Simulation summary

When In2PSb in #8 is calculated with PBE, the formation energy from the elements is -0.15 eV/atom.
When Bi substituting for S in shandite Rh3Sn2S2 in R-3m (1 in 8) is calculated with SCAN (remark: doubtful: it includes the strain energy of another functional's geometry), the substitution energy E_sub is 2.01 eV.